Compound; Symmetry; Case; Method; Result
MnYC₂; Cmcm, No. 63; two-up, two-down spin sequence; HSE06; magnetic moment 0.00 μB per atom
YCsS₂; R-3m, No. 166; -; HSE06; formation energy -2.03 eV per atom